Calculated properties

We ran PBEsol on tetragonal perovskite potassium metaniobate (+2% biaxial strain in the (110) plane) (remark: doubtful) and found that its hole conductivity effective mass (directional harmonic mean) is 1.498 mₑ.